GaNi2Zr, slab cut parallel to the (110) plane, with a thickness of about 8 Å / AM05 / work function 3.46 eV
Al5Co4Si(0 1 0) slab [C2/m, No. 12], d_slab = 5.9 Å / HSE06 / work function 4.65 eV
IrNbTaTi(1 1 0) slab [F-43m, No. 216], d_slab = 13.4 Å / r2SCAN / work function 4.42 eV
Ta6W5Ru [Immm], (001) surface, 6.8 Å film / N12 / work function 4.53 eV
Lu2MgGe2(1 0 0) slab [P4/mbm, No. 127], d_slab = 10.6 Å / BEEF-vdW / work function 3.37 eV
UGeTe(1 0 0) slab [I4/mmm, No. 139], d_slab = 8.1 Å / PBEsol / work function 4.12 eV
Zn3Mg4(0001) slab [P63/m, No. 176], d_slab = 11.5 Å / r2SCAN+D3(BJ)-ATM / work function 3.91 eV
Ni2Ti(10-10) slab [P63/mmc, No. 194], d_slab = 12.2 Å / PBEsol / work function 4.22 eV
Mn2La2CGe2(0 1 0) slab [C2/m, No. 12], d_slab = 10.2 Å / r2SCAN (remark: doubtful) / work function 3.56 eV
Al2CoTa(1 1 0) slab [P4/mmm, No. 123], d_slab = 10.0 Å / r2SCAN / work function 4.48 eV
La3RhAg2In3 [P-62m], (10-10) surface, 6.5 Å film / PBEsol / work function 2.68 eV
CsCl-type iron monosilicide(1 1 0) slab, d_slab = 13.5 Å / rMS-RPBEl / work function 4.83 eV
Zr6GeSb2(10-10) slab [P-62m, No. 189], d_slab = 13.0 Å / r2SCAN / work function 3.74 eV
ordered Mg0.25Zn0.75Rh(11-20) slab [R-3m, No. 166], d_slab = 10.6 Å / r2SCAN+rVV10 / work function 4.75 eV
CaCoNiSi2 [I-4m2], (100) surface, 5.8 Å film / PBEsol / work function 4.04 eV
Ir3PtGa4 [P4/mmm], (110) surface, 6.2 Å film / r2SCAN / work function 4.93 eV
Ag8Ni(1 1 0) slab [I4/mmm, No. 139], d_slab = 12.0 Å / PBEsol / work function 4.46 eV
Zn2Ni6Ge(10-10) slab [P-62m, No. 189], d_slab = 5.9 Å / r2SCAN / work function 4.84 eV
TiTaSb [I4/mmm], (001) surface, 14.3 Å film / vdW-DF-cx / work function 3.36 eV
Ni3GeTe2 [P63/mmc, No. 194], isolated sheet, 1 layer thick / rVV10 / work function 4.47 eV
Co3Ru(11-20) slab [P-6m2, No. 187], d_slab = 6.4 Å / optPBE-vdW / work function 4.67 eV
DyAl [Pm-3m], (110) surface, 10.1 Å film / PBEsol / work function 3.17 eV
Au2Nb(10-10) slab [P6/mmm, No. 191], d_slab = 16.0 Å / r2SCAN+SOC / work function 5.34 eV
InCuGd(10-10) slab [P-62m, No. 189], d_slab = 19.2 Å / PBEsol / work function 3.18 eV
MoSi2-type PdTi2(1 0 1) slab [I4/mmm, No. 139], d_slab = 5.9 Å / AM05 / work function 2.89 eV
Co2Ni3As2 [Ibam], (110) surface, 10.0 Å film / HSE06 / work function 4.72 eV
FeRu3Sc4(1 0 0) slab [I4/mmm, No. 139], d_slab = 4.5 Å / r2SCAN / work function 3.63 eV
InNbZr2(1 1 0) slab [P4/mmm, No. 123], d_slab = 5.0 Å / PBEsol / work function 4.16 eV
CoRuZrSc(1 1 0) slab [P4mm, No. 99], d_slab = 4.5 Å / r2SCAN / work function 3.84 eV
In5Ag, slab cut parallel to the (110) plane, ≈9 Å thick, In → Zn substitution at the outermost In sites / r2SCAN / work function 4.12 eV
Cu2YMg2Ge2(11-20) slab [R-3m, No. 166], d_slab = 6.3 Å / LDA (remark: doubtful: the cells may differ in a second way, such as a distortion that only some of them made, so their differences needn't come from the stated change) / work function 4.40 eV
Ni2Se3(10-11) slab [R-3c, No. 167], d_slab = 10.0 Å / r2SCAN / work function 5.40 eV